Zr6VTe2 in P-62m was studied in DFT-r2SCAN, where its magnetic moment per atom equals 0.00 μB/atom. Within DFT-r2SCAN, Y3Pd2Zn3 in P-62m is found to have a main component Vzz of the EFG tensor at Zn of 4.43 ×10²¹ V/m², an asymmetry parameter η of the Zn EFG tensor of 0.83, a magnitude of the Zn quadrupole coupling constant of 13.1 MHz and a highest NQR transition frequency for Zn of 3.55 MHz.